First-principles data

crystal & case & functional & remark & core-level Hf 4f7/2 binding-energy shift (relative to the substrate's own line) [eV] \\
\hline
bare, unpassivated (-111) surface of the monoclinic polymorph of HfO₂ & surface Hf atom (bonded to 7 O, and to Cl of the adsorbate; 1.5 Å below the adsorbate-free surface's top heavy atom) beside the adsorbed product of the step HfCl3* → HfCl2* + Cl* (earlier: HfCl4 dissociates at its bond to Cl), θ = 0.76 nm⁻² & PBEsol ΔSCF on r2SCAN+rVV10 geometries & its lab check passed, but had no case like this; the product may have lower forms; less sure for a transition metal in a compound & 0.03 \\